Computed values

1. Ca3RhIn3Ge2 (P-62m): MACE-MPA-0 (machine-learned potential) formation energy per atom -0.58 eV atom⁻¹
2. KMg3ZnBi3 (R3m, No. 160): DFT-PBEsol mean atomic volume 30.7 Å³ per atom
3. Sn5Se6 (C2/m, No. 12), In substituting for Sn (site 3 of 3), 20% In-doped: hybrid DFT (HSE06) D(E) averaged from about 0.4 eV below to about 0.4 eV above EF 0.290 states/eV per atom
4. Mg4PdPtCu6 (R-3m, No. 166): DFT (r2SCAN) mean atomic volume 14.7 Å³ per atom
5. In3Sn (Pm-3m), (111) surface, 5.4 Å film: hybrid DFT (HSE06) (remark: doubtful) work function φ 4.06 eV
6. BaCuZn2(11-20) surface (R-3m, No. 166), t_film = 4.3 Å: hybrid DFT (HSE06) calculated band gap 0.00 eV
7. Pd2Au3In8(100) surface (Cmmm, No. 65), t_film = 9.2 Å: N12 E_surf 0.57 J m⁻²
8. Ti3Ru2 (P4/mmm), (110) surface, 6.5 Å film: hybrid DFT (HSE06) D(E) averaged from about 0.2 eV below to about 0.2 eV above EF 0.539 states/eV per atom
9. KYO2(11-20) surface (P6_3/mmc, No. 194), t_film = 5.1 Å: DFT (LDA) (remark: doubtful: it includes the strain energy of another functional's geometry) E_surf 1.36 J m⁻²
10. ScBi3O6 (P2_1/c, No. 14): r²SCAN+rVV10 electron effective mass m* 0.53 m_0
11. Nb3Al2C (P4132): DFT (r2SCAN) mean atomic volume 14.9 Å³ per atom
12. Ga3Al3N5P (Cm, No. 8), neutral Al antisite on the Ga site (site 1 of 3), pure-element reservoirs, 36-atom supercell: DFT-PBEsol formation energy E_f -1.31 eV
13. H2HgNCl (Pmma, No. 51): r²SCAN+D3(BJ) calculated minimum direct band gap 3.090 eV
14. tantalum diboride (P-3m1, No. 164), Al substituting for Ta, 1/18 substitution: DFT (r2SCAN) D(E) averaged from about 0.4 eV below to about 0.4 eV above EF 0.303 states/eV per atom
15. Pd2PtSn2(100) surface (Cmc2_1, No. 36), t_film = 8.6 Å: DFT (r2SCAN) mean nearest-neighbour distance 2.672 angstrom, geometric slab thickness excluding atomic radii 6.700 angstrom, separation of the closest pair of atoms 2.616 angstrom
16. La4B2O5 (C2/m, No. 12): TPSS D(E) averaged from about 0.4 eV below to about 0.4 eV above EF 0.366 states/eV per atom